Task: estimate the r²SCAN+SOC result for W2Ru3Cu3 (Amm2).
Answer: calculated VBM–CBM gap 0.0 eV

Task: estimate the PET-OMAD-S (machine-learned potential) result for ZrTi2N3 (P-6m2).
Answer: mean atomic volume 10 Å3/atom